Simulation summary

Within PBEsol, PbKCl3 (space group Pm-3m, no. 221) is found to have a formation energy of -1.44 eV per atom.
Within PBE, InCuF4 (space group R-3m, no. 166) is found to have a formation energy of -1.84 eV per atom.
Within PBE, ZnLiF3 (space group Pm-3m, no. 221) is found to have a formation energy of -2.03 eV per atom.
LiSbTe2 (space group R-3m) was studied in PBEsol, where its formation energy equals -0.44 eV per atom.
Within PBE+U, CoAgScF6 (space group P321, no. 150) is found to have a formation energy of -2.92 eV per atom.
Within PBE, Ga2BC2 (space group I4/mmm) is found to have a formation energy of 0.68 eV per atom.
Ru2LaBaO6 (space group Fm-3m, no. 225) was studied in SevenNet-l3i5 (machine-learned potential), where its formation energy equals -1.84 eV per atom.
Al6CoRu3 (space group P3m1, no. 156) was studied in SevenNet-l3i5 (machine-learned potential), where its formation energy equals -0.50 eV per atom.
Within PET-OMat-S (machine-learned potential), CrTiZrC (space group P-6m2, no. 187) is found to have a formation energy of -0.17 eV per atom.
Within LDA, magnesium silicon nitride (space group P3m1, no. 156) is found to have a formation energy of -1.12 eV per atom.
Within SevenNet-0 (machine-learned potential), Al3BiO6 (space group R3, no. 146) is found to have a formation energy of -2.47 eV per atom.
Within PBEsol, Bi2NbO6 (space group Pbca, no. 61) is found to have a formation energy of -1.73 eV per atom.
Within PBE, ZrTi3CrN5 (space group I4mm) is found to have a formation energy of -1.41 eV per atom.
Ta3NbC4 (space group C2/m) (C2/m order with 46% unlike pairs) was studied in PBE, where its formation energy equals -0.64 eV per atom.
Within LDA, Pb3SnTi2O9 (space group Pm) (remark: doubtful: it includes the strain energy of another functional's geometry) is found to have a formation energy of -2.30 eV per atom.
AlGaInN3 (space group P3m1, no. 156) was studied in PET-MAD-S 1.6 (machine-learned potential), where its formation energy equals -0.73 eV per atom.
Within PET-OMat-S (machine-learned potential), InBSb2 (space group P3m1, no. 156) is found to have a formation energy of 0.42 eV per atom.
Within PBE, PtCo3Si4 (space group R3, no. 146) is found to have a formation energy of -0.51 eV per atom.
Al3CuRh (space group P-3m1, no. 164) was studied in PBEsol (remark: doubtful: it includes the strain energy of another functional's geometry), where its formation energy equals -0.58 eV per atom.
La3BiAl2O9 (space group P4/mmm) was studied in PBE (remark: doubtful: it includes the strain energy of another functional's geometry), where its formation energy equals -2.48 eV per atom.
Al2Ni6Dy3 (space group Im-3m, no. 229) was studied in PBE, where its formation energy equals -0.57 eV per atom.
Ag3Cu3Sn2 (space group Pmm2) was studied in SCAN (remark: doubtful: it includes the strain energy of another functional's geometry), where its formation energy equals 0.09 eV per atom.
Within PBE, W3ZrSi8 (space group Amm2, no. 38) is found to have a formation energy of -0.12 eV per atom.
InBAsSb (space group P3m1) was studied in PW91, where its formation energy equals 0.21 eV per atom.
Within r²SCAN+SOC, PbGe3 (space group P3m1, no. 156) (remark: doubtful: it includes the strain energy of another functional's geometry) is found to have a formation energy of 0.20 eV per atom.
Within PBE, BiGaTlI (space group P6_3mc, no. 186) is found to have a formation energy of -0.06 eV per atom.
Within PBE+U, V2FeCuO6 (space group R3, no. 146) is found to have a formation energy of -1.92 eV per atom.
SnSi3C2Ge2 (space group Cm, no. 8) was studied in PBE, where its formation energy equals 0.23 eV per atom.
Within PBEsol, BST50 (space group Amm2, no. 38) (remark: doubtful: it includes the strain energy of another functional's geometry) is found to have a formation energy of -3.20 eV per atom.
Al3In3P3Sb2As (space group Aem2, no. 39) was studied in PET-MAD-S 1.6 (machine-learned potential), where its formation energy equals -0.40 eV per atom.
YCuOS (space group Pmm2) was studied in MACE-MPA-0 (machine-learned potential), where its formation energy equals -1.79 eV per atom.
MnAuSrAs2 (space group I-4m2, no. 119) was studied in PET-OMat-S (machine-learned potential), where its formation energy equals -0.51 eV per atom.